orthorhombic KBi₂CuS₄ (Cmc2₁, No. 36) was studied in r2SCAN+D3, where its magnetization M equals 0.00 μB/atom.

Within PBE, cubic Laves phase ScCo₂ is found to have a magnetization M of 0.59 μB/atom.

Within r2SCAN, orthorhombic ZnSi₂S₅ (C222, No. 21) is found to have a magnetization M of 0.00 μB/atom.

Within r2SCAN+rVV10, CuAuS (Cmcm) is found to have a magnetization M of 0.00 μB/atom.

orthorhombic HfCrB₄ (Cmmm, No. 65) was studied in r2SCAN, where its magnetization M equals 0.00 μB/atom.

Within r2SCAN+rVV10, tetragonal PbCuO₂ (P4/nmm, No. 129) is found to have a magnetization M of 0.00 μB/atom.

hexagonal CeMgGa (P-62m, No. 189) was studied in r2SCAN (remark: the magnetic order is undecided), where its magnetization M equals 0.00 μB/atom.

Ag2PtBr6 (R-3) was studied in rev-vdW-DF2, where its magnetization M equals 0.00 μB/atom.